First-principles data

DD-PBE0 on HSE06 geometries predicts that the silicon-vacancy pair (Si_B–V_N) in h-boron nitride (at the measured lattice, charge -1, spin 1/2, about C2 symmetry, nucleus: B with 3 N at 1.40 to 1.44 Å, 4.13 Å from the atom with the most spin, mean of 2 alike) has a ¹¹B isotropic HFCC of 2.98 MHz, a dipolar hyperfine coupling T of ¹¹B (A∥ = a_iso + 2T) of 0.85 MHz, a ¹¹B quadrupolar coupling constant CQ of 3.80 MHz and an integrated spin magnetization in the atom's Voronoi volume of 0.006 electrons.